First-principles data

formula & space group & system & theory & remark & result \\
\hline
baddeleyite-type hafnium oxide & - & Si incorporated on the Hf sublattice paired with Al incorporated on the Hf sublattice, charge -1, atom: O with 1 Si at 1.66 Å, 1 Al at 1.99 Å and 1 Hf at 2.15 Å, 1.7 Å from the defect & HSE06 ΔSCF on r2SCAN geometries & such values missed their lab check & O 1s core-level shift relative to the same site in the perfect crystal 0.67 eV; ΔE_B(O 1s) relative to the perfect-crystal O site average 0.41 eV \\
an isolated pair of neutral Br and Cs atoms & - & lowest electronic state found, the interaction energy over the bare nuclei's repulsion & scalar-relativistic r2SCAN & not checked against measurements & φ(r = 0.7 Å) 0.0241; φ(r = 0.8 Å) 0.0168; φ(r = 0.9 Å) 0.0120; φ(r = 1 Å) 0.00884; φ(r = 1.1 Å) 0.00667; φ(r = 1.2 Å) 0.00507 \\
hexagonal SrIn3 & P6_3/mmc & r2SCAN structure & r2SCAN + Boltzmann transport with a constant mean free path & this method missed its lab check & 295 K Hall concentration (unsigned, from the mean Hall coefficient) 1.62 ×10²² cm⁻³; μ_H/λ at 295 K (mean free path λ in nm) 2.79 cm2/V·s \\
clean (100) surface of TiN & - & surface Ti atom (bonded to 5 N, and to F of the adsorbate; 0.1 Å below the adsorbate-free surface's top heavy atom; one of 4 alike) beside intact adsorbed HfF4, coverage 0.86 per nm² & r2SCAN ΔSCF on r2SCAN+rVV10 geometries & its lab check passed, but had no case like this & Ti 2p3/2 chemical shift referenced to the substrate's own Ti 2p3/2 line 0.07 eV; Ti 2p3/2 initial-state shift vs. the substrate line 0.16 eV; ΔBE_final(Ti 2p3/2) vs. substrate peak -0.09 eV \\
α-alumina & R-3c & H interstitial, charge -1, no free-carrier scattering, averaged over directions & PBEsol (partly with r2SCAN force constants) + T-matrix and Boltzmann transport & the same calculation in r2SCAN missed its lab check on dopants that give free carriers; the defect's scattering is probably a little low & κ_L at 300 K with 1 × 10¹⁷ defects/cm³ 36.5 W m-1 K-1; phonon heat conductivity for 1 × 10¹⁸ defects per cubic centimetre at 300 K 36.4 W m-1 K-1; lattice thermal conductivity at 300 K for a defect concentration of 1 × 10¹⁹ cm⁻³ 35.9 W m-1 K-1; lattice heat conductivity for 1 × 10²⁰ defects per cubic centimetre at 300 K 31.8 W m-1 K-1; κ_L at 300 K with 1 × 10²¹ defects/cm³ 19.7 W m-1 K-1 \\
low-density amorphous InGaZnO4 (5.24 g/cm³) & - & O atom (bonded to 1 In, 1 Ga and 2 Zn; 3.40 Å from the defect) at interstitial H (charge -1; as a hydroxyl; nearest metals Zn at 2.5 Å, In at 2.7 Å, Zn at 2.7 Å, Ga at 3.0 Å and Zn at 3.2 Å) & DFT (r2SCAN) & not checked against measurements; a learned potential made the glass; metals trap two of the electrons, and in HSE06 such forms are almost never as stable as charge +1; includes a lasting rearrangement of the glass; without the cell's charged background, about 0.2 eV higher per unit of positive charge; with the core hole its sign may differ & initial-state chemical shift of the O 1s binding energy from its mean in the defect-free film 0.73 eV; initial-state O 1s core-level shift (CLS) from the same atom's binding energy in the pristine structure 0.05 eV \\
4H-silicon carbide & - & Zn incorporated on the C sublattice, 4H polytype, hexagonal (h) C site, charge +1, 3 unpaired electrons & DFT (r2SCAN) & - & minimum principal value of the onsite force-constant tensor Φ_ii of the zinc atom 15.9 eV/Å²; Zn self-force constant in the principal direction of intermediate stiffness 16.6 eV/Å²; on-site spring constant k_max of zinc in the direction of greatest stiffness 16.6 eV/Å² \\
initially bare Cu(110), after adsorbing 1.4 F per nm² & - & 0.72 nm² cell & rev-vdW-DF2//r2SCAN+rVV10 & r2SCAN+rVV10 missed its lab check on level shifts & work function Φ 5.21 eV; Δφ vs. the unmodified surface 0.49 eV \\